DFT results

Within WC, white tin (Sn) is found to have a mean density of states in a window of roughly ±0.2 eV centred on EF of 0.504 states/eV per atom and a ⟨vF⟩ of 12.35 10⁵ m/s.

A sheet of MoPI in P63mc (2 layers) was studied in DFT-LDA, where its mean density of states in a window of roughly ±0.2 eV centred on EF equals 0.484 states/eV per atom.